Simulation summary

Crystal  Symmetry  Method  Compression modulus [GPa]
cubic V2SiO4  Fd-3m  r²SCAN+U  204